We ran r²SCAN, against HSE06's band edges on Si replacing vanadium in VAcO4 in I4_1/a, tetragonal and found that its defect's acceptor level, above the valence-band top is 1.50 eV and its defect's deepest level, from the nearer band edge is 1.50 eV.